- LaAg2Zn2 (I4/mmm), (100) surface, 8.5 Å film: r²SCAN+SOC surface energy σ 0.95 J/m^2
- SrSe3 (P-42_1m): AM05 formation energy per atom -1.06 eV per atom